PBEsol on HSE06 geometries predicts that a Ga–Mg defect pair (Ga(Al)–Mg(Al)) in sapphire (aluminium oxide) (charge +2, spin 3/2, about C1 symmetry, nucleus: O with 4 Al at 1.87 to 2.02 Å, 4.59 Å from the atom with the most spin) has an isotropic hyperfine parameter a for ¹⁷O of -4.26 MHz, a ¹⁷O anisotropic hfi parameter (A∥ − a)/2 of -8.71 MHz, a ¹⁷O C_Q of -1.16 MHz and a Voronoi spin population of the atom of 0.161 electrons. DFT (r2SCAN) gives interstitial In near the interface of amorphous Al2O3 on amorphous InGa3Zn2O8 (1.0 Å into the amorphous Al2O3 from interface 1, bonded to 4 O at charge +3, Fermi level at the VBM of amorphous InGa3Zn2O8, against tetragonal In) (remark: one site in one model; includes a wider rearrangement of the stack; the defect moves or rebonds away from this site; not converged with the cell's size; an unsure charge correction; not checked against measurements) an E_form(q = +3) of -7.57 eV. ωB97X-D3(BJ) gives the reaction GeH4(g) + SiH2Cl2(g) → GeH3SiHCl2(g) + H2(g) a reacting Ge-H bond length in reactant 1 of 1.53 Å, a MBO of the reacting Ge–H bond in reactant 1 of 0.96, a Hirshfeld charge of Ge in the first reactant of 0.24 e, a bond distance d(H–Si) (reactant 2, reacting bond) of 1.47 Å and a Mayer bond order of the reacting H-Si bond in the second reactant of 0.94. DFT (r2SCAN) gives an O–vacancy defect pair (O(N)–V(N)) in wurtzite gallium(III) nitride (net magnetization 0 μB (q = +2), 1 μB (q = +1), metastable geometry for q = +2) (remark: the pair isn't bound at some charges) a mass-weighted structural difference ΔQ = (Σ m_i ΔR_i²)^½ between charge states +2 and +1 of 2.81 amu^½ Å and a largest atomic displacement between the +2 and +1 charge states of 0.18 Å. CCSD(T)//ωB97X-D3(BJ) predicts that the gas-phase dissociative electron attachment e⁻ + SnCl2(NMe2) → SnCl2⁻ + NMe2 (remark: not checked against measurements) has a thermochemical threshold E_th(0 K) of -0.53 eV. r2SCAN+rVV10 predicts that the reaction Mg-O + HCl → Mg-Cl + H-O of one molecule with one Mg-O bond in amorphous-phase MgSiO3 (reacting Mg–O bond of 1.91 Å, one selected for a low-lying TS, attacked Mg 5-fold coordinated by O, leaving O with 1 Si and 2 Mg neighbours at 88° and 170° to the bond, product state) (remark: a learned potential made the glass; other bonds change too; the molecule falls apart with no barrier; the attacked bond doesn't fully break) has a distance of the departing oxygen atom from the attacked magnesium atom of 2.13 Å, a distance from the molecule-derived Cl to the attacked Mg site of 2.45 Å, a d(Cl_molecule–H_transferred) of 2.86 Å and a r(leaving O···transferred H) of 0.99 Å. DFT (r2SCAN) gives a Zn atom (bonded to 4 O at 1.91 to 2.05 Å) in a-In-Zn-O (cation ratio In:Zn = 2:1) (no defects, quench #7) (remark: such values missed their lab check; a learned potential made the glass) a ⁶⁷Zn NMR quadrupolar coupling parameter C_Q of -13.5 MHz and a quadrupolar asymmetry parameter η_Q of 0.66. ωB97X-D3(BJ) gives the transition state for gas-phase ligand exchange between MoOCl4 and Ga(CH3)3 to give MoO(CH3)Cl3 and Ga(CH3)2Cl (S = 0 pathway) an interatomic distance R(Mo-Cl) of the cleaving bond of 2.69 Å, an order of the breaking molybdenum-chlorine bond from Mayer analysis of 0.48, an interatomic distance R(Ga-C) of the cleaving bond of 2.38 Å, an order of the breaking gallium-carbon bond from Mayer analysis of 0.19, a Mo-C distance (forming bond) of 2.29 Å and a Mayer bond order of the developing molybdenum–carbon bond of 0.86. r2SCAN with half a core hole predicts that an O atom (neighbours In at 2.07 Å (which has 5 O), In at 2.12 Å (6 O), In at 2.15 Å (6 O); 2.21 Å from the defect) at an O vacancy (charge +2; the missing O was bonded to 3 In; nearest metals In at 2.0 Å, In at 2.1 Å, In at 2.2 Å, In at 3.4 Å and In at 3.6 Å) in In2O3 with an amorphous structure (remark: such values missed their lab check; a learned potential made the glass) has an oxygen K-edge absorption threshold shift ΔE relative to the same atom in the absence of the defect of -0.11 eV and a ΔE_centroid (O K-edge XAS, relative to the same atom without the defect) of -0.24 eV. r2SCAN molecular dynamics gives the recoil ejection of F from the surface of H-terminated Si(111) (one H per surface Si) after addition of 2.6 HF per nm² (kick along the outward normal to the F atom, which has 1 F-Si bond to the surface and is outermost, 1.15 nm² cell at 0 K, one trajectory after a recoil of 4.881 eV, the departing fragment being the kicked atoms with any ligands that hung on them, less any that have broken away) a magnetization inside the outgoing fragment's atomic spheres at 7.88 fs of 0.00 μB, a magnetization inside the outgoing fragment's atomic spheres at 16.75 fs of 0.00 μB, a magnetization inside the outgoing fragment's atomic spheres at 33.25 fs of 0.00 μB, a magnetization inside the outgoing fragment's atomic spheres at 55.75 fs of 0.04 μB and a magnetization inside the outgoing fragment's atomic spheres at 142.75 fs of 0.06 μB. RPBE + harmonic transition-state theory on rescaled r2SCAN geometries and vibrations predicts that S(i) migration in IrSi (iridium monosilicide) (Pnma) (S kicks out Si and occupies its site en route, parallel to [001], the direction of fastest transport) (remark: not checked against measurements; one saddle of the network is mostly a move of host atoms, with an assumed prefactor; most of the impurity would be trapped at vacancies, so a measured diffusivity would be lower) has a log10 diffusivity (m²/s, T = 100 °C) of -27.7, a log10 diffusivity (m²/s, T = 400 °C) of -17.9, a log10 diffusivity (m²/s, T = 800 °C) of -13.5, a diffusion E_a (local Arrhenius slope, 400 °C) of 1.61 eV and a log10 of the diffusion pre-exponential factor D_0 (m²/s) at 400 °C of -5.9. rev-vdW-DF2 on r2SCAN+rVV10 geometries gives one CH4 molecule in amorphous GeSe2 (remark: not checked against measurements; a learned potential made the glass; in some cells the gas only turns or shifts at the saddle, or the barrier is only a lower bound for its path, or a lower path may be missing) a permeation energy barrier ΔE_perm (top of the easiest pathway through the glass, with the free gas as zero), median value for 5 cells of 0.87 eV. HSE06-D3(BJ) gives the band of the N-H stretch of weakly hydrogen-bonded NH bonded to two Si (one mode per cell) at the reacting site after the step O-H* + HfCl4 → O-HfCl3* + HCl on (0001) face of beta-Si3N4 carrying 6.0 OH sites and 6.0 NH sites per nm² (cell covering 1.5 square nanometres) (remark: not checked against measurements; the product may have lower forms) an I_IR per cell (E ⊥ surface) of 10 km/mol. RPBE//r2SCAN+rVV10 predicts that the etch step (*C)2CF2 + H(g) → (*C)CHF2 + *C• (H• breaking the C-C back bond; once the site has reacted with 1 F2) on diamond(100)-2×1 with two F per surface dimer, one on each atom (simulation cell with a 1.01 nm² cross-section parallel to the surface) (remark: not checked against measurements) has an E_ads before reaction (negative = bound) of 0.04 eV, an energy change from the separated reactants to the product of -1.93 eV and a reaction energy ΔE = E(product) − E(separated reactants), most favorable site found of -2.56 eV. HSE06+rVV10 on r2SCAN+rVV10 geometries gives a single Ti atom on unsupported pristine trigonal-prismatic (1H) monolayer WSe2 at 4% equibiaxial tensile strain (remark: not checked against measurements; may not be converged; assumes that the spin changes freely; at its deepest site the atom has taken the place of one W, which it pushed off) a ΔE‡ for passage through the sheet from the most stable site of 2.60 eV. PBEsol on r2SCAN geometries predicts that one impact of a neutral 25 eV Ar atom on initially bare monoclinic HfO2(-111), after adding 10.7 HF per nm² (incident along the normal, on a line that passes 1.26 Å from H 0.3 Å below the top and 1.79 Å from F 0.2 Å below the top, slab at 0 K, at the moment of the greatest force on the projectile) (remark: not checked against measurements; one trajectory, not a mean) has an E_pot relative to the resting slab plus the isolated projectile of 8.95 eV.